Q: What does rev-vdW-DF2 give for an ordered monolayer of the carboxylic acid C13H23F3O2 (R-COOH → RCOO* + ½ H2, R = 12,12,12-trifluorododecyl) on bare Cu(111) (3.04 molecules per nm², 1 per cell) (remark: this kind of calculation missed its lab check; such tilts were far too large)?
A: The chain tilt angle from the surface normal is 57 degrees.

Q: What does transition-state theory on rev-vdW-DF2//r2SCAN+rVV10 give for the reaction [C2H3O2]* + Ru(PhEt)(Et-chd) → [C2H3O2]Ru(PhEt)* + Et-chd (Ru(PhEt)(Et-chd) = (1-ethyl-1,4-cyclohexadiene)(ethylbenzene)ruthenium) at a full inhibitor layer of acetic acid (bound by AcOH → C2H3O2* + ½ H2; 7.6 per nm²) on bare Ru(0001) (1.57 nm² cell, gas at 10 Pa) (remark: not checked against measurements; a higher saddle may lie on the way; from a constrained structure, not a true saddle; with estimated vibrations)?
A: The common logarithm of the net per-site reaction rate in s⁻¹ at 150 °C, competition from other reactions ignored is -37.0, the common logarithm of the net per-site reaction rate in s⁻¹ at 250 °C, competition from other reactions ignored is -30.0 and the common logarithm of the net per-site reaction rate in s⁻¹ at 350 °C, competition from other reactions ignored is -25.2.

Q: What does rev-vdW-DF2 give for the reaction Ta((CH3)3CN)(N(CH3)2)(NH3)* → Ta((CH3)3CN)(HN(CH3)2)(NH2)* on N-terminated ε-TaN(10-11) (remark: this method missed its lab check)?
A: The activation energy from the adsorbed reactant is 1.48 eV.

Task: estimate the HSE06 ΔSCF on r2SCAN+rVV10 geometries result for an O atom (in O2; bonded to O, and to C of the surface) of reacted O2 (turned into CH3O2 (with CH3 from the slab, on Si)) on α-cristobalite SiO2(101) surface with 4.9 Si-CH3 groups per nm² (surface concentration Γ = 0.61 nm⁻²) (remark: not checked against measurements; other products may be lower; less sure, as electrons probably drifted into a level that the hole pulls down).
Answer: O 1s binding energy shift relative to O bonded to 2 H in gas-phase H2O -0.97 eV

Task: estimate the ωB97M-V without VV10//ωB97X-D3(BJ) result for gaseous SnH(OH)2 (name: hydridodihydroxotin) (remark: not checked against measurements).
Answer: static isotropic electronic polarizability α_iso 7.72 Å³

Q: What does harmonic transition-state theory on r2SCAN+rVV10//rev-vdW-DF2 give for the surface reaction IrF6* + B* ⟶ IrF5* + BF* on the Ir(111) slab (remark: the same calculation in rev-vdW-DF2 missed its lab check on barriers; the saddle is only one stage's, and another may be higher; DFT didn't follow the whole path)?
A: The log10 of the site-normalized forward rate constant in s⁻¹ at unit coverages, 200 °C is 6.6, the log10 of the site-normalized forward rate constant in s⁻¹ at unit coverages, 300 °C is 7.6, the log10 of the site-normalized forward rate constant in s⁻¹ at unit coverages, 400 °C is 8.3 and the log10 of the site-normalized backward rate constant in s⁻¹ at unit coverages, 300 °C is -18.2.

Task: estimate the r2SCAN+rVV10 result for a free-standing (111) film of 2 cation layers cut from cubic (Fm-3m) ZrO2 (bare, held to its symmetry) (remark: not checked against measurements; keeps its phase only while its symmetry is held).
Answer: mean metal–ligand bond distance ⟨d⟩ in metal layer 1 numbered from the surface and averaged over the two faces 2.190 Å

Task: estimate the r2SCAN-D4/SMD//B3LYP-D4 result for the aqueous cleavage of the In-O bond of In(OH)2(H2O)-OSi(OH)3 (a cluster model of a silicate of In) by acid hydrolysis with H3O⁺ (3 further explicit waters, etchant at 1 mol/L, hydrolysis) (remark: this method missed its lab check; includes the metal's uptake of water; the metal may hold too few waters; forms with a further bridge, which can be much lower, were left out).
Answer: G(reactant complex) − G(separated reactants) at 25 °C -61.7 kJ/mol, Gibbs energy of activation Δ‡G from separated reactants (indium–oxygen bond cleavage, T = 25 °C) -22.1 kJ/mol and Gibbs free energy of the product complex relative to the separated reactants at 25 °C -30.3 kJ/mol

Task: estimate the ωB97M-V//ωB97X-D3(BJ) result for gaseous SiClBr (name: bromochlorosilylene).
Answer: ionisation energy (vertical) 9.84 eV and adiabatic IE 9.44 eV

Task: estimate the RPBE result for the Σ5 (310)[001] symmetric tilt coincidence-site-lattice boundary in CsCl-type NiAl with Ru occupying the Al site (one solute per 0.78 nm² of boundary area) (remark: not checked against measurements).
Answer: E_seg,min (from a substitutional site in bulk NiAl, negative if bound) -0.57 eV

Q: What does HSE06 give for a Na interstitial defect in diamond (C) (remark: this charge state isn't settled)?
A: The distance between Na and its nearest neighbor C in the -1 charge state is 1.73 Å.

Q: What does r2SCAN give for an O atom (bonded to 1 In and 3 Zn; 3.27 Å from the defect) at an O vacancy (charge +2; the missing O was bonded to 3 In; nearest metals In at 2.1 Å, In at 2.3 Å, In at 2.9 Å, Zn at 2.9 Å and Zn at 3.1 Å) in a-InZnO (In:Zn = 1:5) (remark: not checked against measurements; a learned potential made the glass; includes a lasting rearrangement of the glass; without the cell's charged background, about 0.2 eV higher per unit of positive charge; with the core hole its sign may differ)?
A: The initial-state chemical shift of the O 1s binding energy from its mean in the defect-free film is 0.20 eV and the initial-state ΔBE(O 1s) vs. the same atom without the defect is -0.08 eV.

Task: estimate the HSE06 on r2SCAN geometries result for a Zn atom (neighbours O at 1.86, 1.96 and 1.98 Å; nearest metal Zn at 2.87 Å; 2.13 Å from the defect) at an O vacancy (charge +1; the missing O was bonded to 1 In, 1 Ga and 1 Zn; nearest metals In at 1.8 Å, Zn at 2.1 Å, Ga at 2.8 Å, In at 3.0 Å and Ga at 3.3 Å) in low-density a-InGaZnO4 (ρ = 5.24 g/cm³) (remark: not checked against measurements; a learned potential made the glass; the isotropic part lacks core polarization; this form is never the stable one in HSE06).
Answer: isotropic ⁶⁷Zn hyperfine coupling constant 8.5 MHz, smallest-magnitude principal value of the ⁶⁷Zn hyperfine tensor 6.2 MHz, principal ⁶⁷Zn HFCC (middle in magnitude) 7.6 MHz and ⁶⁷Zn hyperfine tensor eigenvalue of greatest magnitude 11.7 MHz

Q: What does r2SCAN give for a free-standing 0.45 nm thick (100) film of RuAl in Pm-3m (3 atomic layers, both faces Al-terminated, 300 K, current along [010]) (remark: not checked against measurements; magnetic here, unlike the bulk, perhaps spuriously)?
A: The Sharvin conductance per unit width is 3.58 G₀/nm, the Sharvin conductance per unit cross section GSh/A is 0.620 ×10¹⁵ S/m², the bulk-normalized ballistic conductance per area is 0.489, the electrical conductivity normalized to the bulk value for the same constant relaxation time is 0.367 and the G↑/(G↑ + G↓) in the ballistic limit (↑ = majority spin) is 72 %.

Task: estimate the r2SCAN molecular dynamics result for a lattice Si atom given an initial recoil energy in Si in Fd-3m, #227 (primary knock-on atom with 4 bonds to Si, directed along [0.03 -1 0.37], 43° from head-on with a bonded neighbor, aimed 1.2 Å wide of the Si atom 4.3 Å ahead, 144-atom system at 0 K) (remark: not checked against measurements; may be too low, as the damage wasn't relaxed; from the kinematics of one head-on collision with a free atom).
Answer: minimum xenon ion kinetic energy to reach the recoil threshold for any stable defect 25.8 eV and electron beam energy threshold for any lasting displacement damage 165 keV

Q: What does PBEsol give for zinc- and germanium-codoped wurtzite GaN, with 4.17% and 4.17% of cation sites occupied, respectively (zero stress, one Ga44Zn2Ge2N48 special quasirandom structure (SQS)) (remark: not checked against measurements)?
A: The clamped static relative permittivity perpendicular to the c axis is 10.25 and the low-frequency dielectric constant for E ∥ c, clamped cell is 11.33.